{"formula": "Mg₅ZnSe₂Te₄", "sg": "P3m1", "xc": "PBEsol", "single-crystal elastic constant C13 [GPa]": 27.62, "single-crystal elastic constant C33 [GPa]": 69.21, "single-crystal elastic constant C44 [GPa]": 11.63, "Poisson's ratio (Voigt–Reuss–Hill average)": 0.346, "longitudinal sound speed in the polycrystalline material [km s⁻¹]": 3.891, "transverse sound velocity v_t of the polycrystalline aggregate [km s⁻¹]": 1.887}
{"formula": "HfZrZnIn", "sg": "P4mm", "xc": "PBEsol", "single-crystal elastic constant C13 [GPa]": 87.99, "single-crystal elastic constant C33 [GPa]": 154.6, "single-crystal elastic constant C44 [GPa]": 76.42, "Poisson's ratio (Voigt–Reuss–Hill average)": 0.305, "longitudinal sound speed in the polycrystalline material [km s⁻¹]": 4.256, "transverse sound velocity v_t of the polycrystalline aggregate [km s⁻¹]": 2.254}
{"formula": "Hf₂ZrVN₄", "sg": "P4mm", "xc": "PBEsol", "remark": "not the ground state", "single-crystal elastic constant C13 [GPa]": 104.5, "single-crystal elastic constant C33 [GPa]": 561.3, "single-crystal elastic constant C44 [GPa]": 108.2, "Poisson's ratio (Voigt–Reuss–Hill average)": 0.258, "longitudinal sound speed in the polycrystalline material [km s⁻¹]": 6.630, "transverse sound velocity v_t of the polycrystalline aggregate [km s⁻¹]": 3.787}
{"formula": "AuCuZn", "sg": "P3m1", "xc": "PBEsol", "single-crystal elastic constant C13 [GPa]": 102.0, "single-crystal elastic constant C33 [GPa]": 247.2, "single-crystal elastic constant C44 [GPa]": 32.21, "intraband plasma frequency ω_p (isotropic average) [eV]": 8.237, "intraband plasma frequency ω_p (E ∥ ab) [eV]": 8.525, "ω_p ∥ c [eV]": 7.628}
{"formula": "SrCu2", "sg": "P6/mmm", "xc": "LDA", "single-crystal elastic constant C13 [GPa]": 38.77, "single-crystal elastic constant C33 [GPa]": 73.93, "single-crystal elastic constant C44 [GPa]": 31.23, "Poisson's ratio (Voigt–Reuss–Hill average)": 0.298, "longitudinal sound speed in the polycrystalline material [km s⁻¹]": 4.138, "transverse sound velocity v_t of the polycrystalline aggregate [km s⁻¹]": 2.221}
{"formula": "WCu₂In", "sg": "P4/mmm", "xc": "PBEsol", "single-crystal elastic constant C13 [GPa]": 143.5, "single-crystal elastic constant C33 [GPa]": 165.4, "single-crystal elastic constant C44 [GPa]": 94.72, "intraband plasma frequency ω_p (isotropic average) [eV]": 5.395, "intraband plasma frequency ω_p (E ∥ ab) [eV]": 5.590, "ω_p ∥ c [eV]": 4.982}
{"formula": "GaPSiS", "sg": "P3m1", "xc": "rev-vdW-DF2", "single-crystal elastic constant C13 [GPa]": 13.55, "single-crystal elastic constant C33 [GPa]": 30.96, "single-crystal elastic constant C44 [GPa]": 10.47, "Poisson's ratio (Voigt–Reuss–Hill average)": 0.232}
{"formula": "CdZn3S2Se2", "sg": "P3m1", "xc": "PBEsol", "single-crystal elastic constant C13 [GPa]": 42.64, "single-crystal elastic constant C33 [GPa]": 122.8, "single-crystal elastic constant C44 [GPa]": 21.61, "Poisson's ratio (Voigt–Reuss–Hill average)": 0.328, "longitudinal sound speed in the polycrystalline material [km s⁻¹]": 4.496, "transverse sound velocity v_t of the polycrystalline aggregate [km s⁻¹]": 2.275}
{"formula": "Hf₂MnAu", "sg": "P4/mmm", "xc": "HSE12s", "single-crystal elastic constant C13 [GPa]": 130.1, "single-crystal elastic constant C33 [GPa]": 212.1, "single-crystal elastic constant C44 [GPa]": 95.98, "Poisson's ratio (Voigt–Reuss–Hill average)": 0.295, "longitudinal sound speed in the polycrystalline material [km s⁻¹]": 4.258, "transverse sound velocity v_t of the polycrystalline aggregate [km s⁻¹]": 2.296}
{"formula": "Na4SrAs2", "sg": "R-3m", "xc": "PBEsol", "single-crystal elastic constant C13 [GPa]": 13.99, "single-crystal elastic constant C33 [GPa]": 45.77, "single-crystal elastic constant C44 [GPa]": 15.84, "Poisson's ratio (Voigt–Reuss–Hill average)": 0.252, "longitudinal sound speed in the polycrystalline material [km s⁻¹]": 4.080, "transverse sound velocity v_t of the polycrystalline aggregate [km s⁻¹]": 2.349}
{"formula": "Zn₂SnS₄", "sg": "I4̄", "xc": "PBEsol", "single-crystal elastic constant C13 [GPa]": 29.79, "single-crystal elastic constant C33 [GPa]": 61.12, "single-crystal elastic constant C44 [GPa]": 32.96, "Poisson's ratio (Voigt–Reuss–Hill average)": 0.252, "longitudinal sound speed in the polycrystalline material [km s⁻¹]": 4.271, "transverse sound velocity v_t of the polycrystalline aggregate [km s⁻¹]": 2.459}
{"formula": "YMnIr₂Al", "sg": "I4̄m2", "xc": "PBEsol", "remark": "not the ground state", "single-crystal elastic constant C13 [GPa]": 134.4, "single-crystal elastic constant C33 [GPa]": 198.6, "single-crystal elastic constant C44 [GPa]": 31.28, "largest atomic spin magnetic moment [Bohr magnetons]": 3.006, "Poisson's ratio (Voigt–Reuss–Hill average)": 0.393, "longitudinal sound speed in the polycrystalline material [km s⁻¹]": 4.238}
{"formula": "AsSCl", "sg": "P3m1", "xc": "rev-vdW-DF2", "single-crystal elastic constant C13 [GPa]": 12.17, "single-crystal elastic constant C33 [GPa]": 32.39, "single-crystal elastic constant C44 [GPa]": 10.49, "Poisson's ratio (Voigt–Reuss–Hill average)": 0.262}
{"formula": "VZrS₃Te", "sg": "P3m1", "xc": "HSE06+D3(BJ)", "single-crystal elastic constant C13 [GPa]": 12.68, "single-crystal elastic constant C33 [GPa]": 53.37, "single-crystal elastic constant C44 [GPa]": 16.33, "largest atomic spin magnetic moment [Bohr magnetons]": 1.746, "Poisson's ratio (Voigt–Reuss–Hill average)": 0.247}
{"formula": "Fe₃CoMn₂", "sg": "P4/mmm", "xc": "PBEsol", "remark": "doubtful", "single-crystal elastic constant C13 [GPa]": 140.0, "single-crystal elastic constant C33 [GPa]": 350.2, "single-crystal elastic constant C44 [GPa]": 186.9, "largest atomic spin magnetic moment [Bohr magnetons]": 1.604, "Poisson's ratio (Voigt–Reuss–Hill average)": 0.219, "longitudinal sound speed in the polycrystalline material [km s⁻¹]": 6.761}
{"formula": "Pd2CuIn", "sg": "P4/mmm", "xc": "r²SCAN", "single-crystal elastic constant C13 [GPa]": 133.5, "single-crystal elastic constant C33 [GPa]": 199.4, "single-crystal elastic constant C44 [GPa]": 78.68, "Poisson's ratio (Voigt–Reuss–Hill average)": 0.335, "longitudinal sound speed in the polycrystalline material [km s⁻¹]": 4.658, "transverse sound velocity v_t of the polycrystalline aggregate [km s⁻¹]": 2.322}
{"formula": "Zr₂TiZn", "sg": "P4/mmm", "xc": "PBEsol", "single-crystal elastic constant C13 [GPa]": 97.18, "single-crystal elastic constant C33 [GPa]": 138.7, "single-crystal elastic constant C44 [GPa]": 66.89, "Poisson's ratio (Voigt–Reuss–Hill average)": 0.336, "longitudinal sound speed in the polycrystalline material [km s⁻¹]": 4.970, "transverse sound velocity v_t of the polycrystalline aggregate [km s⁻¹]": 2.468}
{"formula": "EuRhGa", "sg": "P4/nmm", "xc": "PBEsol", "single-crystal elastic constant C13 [GPa]": 38.02, "single-crystal elastic constant C33 [GPa]": 88.24, "single-crystal elastic constant C44 [GPa]": 18.91, "largest atomic spin magnetic moment [Bohr magnetons]": 6.787, "Poisson's ratio (Voigt–Reuss–Hill average)": 0.293, "longitudinal sound speed in the polycrystalline material [km s⁻¹]": 3.414}
{"formula": "ordered NaIn₀.₅Ga₀.₅Se₂", "sg": "I4̄2m", "xc": "PBEsol", "single-crystal elastic constant C13 [GPa]": 25.25, "single-crystal elastic constant C33 [GPa]": 57.67, "single-crystal elastic constant C44 [GPa]": 0.59, "Poisson's ratio (Voigt–Reuss–Hill average)": 0.429}
{"formula": "Mo₂CGe", "sg": "R3m", "xc": "PBEsol", "single-crystal elastic constant C13 [GPa]": 181.0, "single-crystal elastic constant C33 [GPa]": 341.9, "single-crystal elastic constant C44 [GPa]": 85.91, "intraband plasma frequency ω_p (isotropic average) [eV]": 5.348, "intraband plasma frequency ω_p (E ∥ ab) [eV]": 5.710, "ω_p ∥ c [eV]": 4.540}
{"formula": "SrCaOTe", "sg": "P6₃mc", "xc": "vdW-DF2", "single-crystal elastic constant C13 [GPa]": 29.10, "single-crystal elastic constant C33 [GPa]": 66.79, "single-crystal elastic constant C44 [GPa]": 22.17, "Poisson's ratio (Voigt–Reuss–Hill average)": 0.304, "longitudinal sound speed in the polycrystalline material [km s⁻¹]": 4.049, "transverse sound velocity v_t of the polycrystalline aggregate [km s⁻¹]": 2.150}
{"formula": "PtCu₂Al", "sg": "P4/mmm", "xc": "PBEsol", "single-crystal elastic constant C13 [GPa]": 149.9, "single-crystal elastic constant C33 [GPa]": 241.3, "single-crystal elastic constant C44 [GPa]": 88.84, "intraband plasma frequency ω_p (isotropic average) [eV]": 6.696, "intraband plasma frequency ω_p (E ∥ ab) [eV]": 7.188, "ω_p ∥ c [eV]": 5.584}
{"formula": "Ba2ZnCuP2", "sg": "P-6m2", "xc": "HSE06", "single-crystal elastic constant C13 [GPa]": 29.03, "single-crystal elastic constant C33 [GPa]": 93.76, "single-crystal elastic constant C44 [GPa]": 37.88, "largest atomic spin magnetic moment [Bohr magnetons]": 0.095, "Poisson's ratio (Voigt–Reuss–Hill average)": 0.215, "longitudinal sound speed in the polycrystalline material [km s⁻¹]": 4.511}
{"formula": "IrGe", "sg": "P6₃/mmc", "xc": "LDA", "single-crystal elastic constant C13 [GPa]": 162.3, "single-crystal elastic constant C33 [GPa]": 463.1, "single-crystal elastic constant C44 [GPa]": 126.6, "Poisson's ratio (Voigt–Reuss–Hill average)": 0.346, "longitudinal sound speed in the polycrystalline material [km s⁻¹]": 4.798, "transverse sound velocity v_t of the polycrystalline aggregate [km s⁻¹]": 2.330}